Within HSE06, a Cl(Se) center (next to 1 Sn and 2 Ti) in S4Se2Sn2Ti (space group Cm) (doped with 25% chlorine) (remark: doubtful) is found to have a net μ_spin per cell of 0.000 μB and a maximum spin magnetic moment on a single atom of 0.000 μB.